Simulation summary

- monoclinic hafnium oxide, H_i-W_Hf, charge 0, C1 symmetry: DFT-r2SCAN length of the defect's H-W bond 1.651 angstrom, total magnetic moment (spin contribution) 1 Bohr magnetons
- 2H-tungsten diselenide, H_i-Cl_Se, 2H polytype, at the measured lattice, charge 0, Cs symmetry: DFT-r2SCAN length of the defect's H-W bond 1.615 angstrom, length of the defect's Cl-H bond 1.907 angstrom, total magnetic moment (spin contribution) 0 Bohr magnetons